SCAN+rVV10 run on InGaP2 (Cmmm), 1 + 1 superlattice finished: hole mass (harmonic mean over directions) = 0.231 m_e
PET-OMat-S (machine-learned potential) run on orthorhombic Pt₂Rb₃CsSb₄ (Amm2) finished: volume = 38.5 Å³ per atom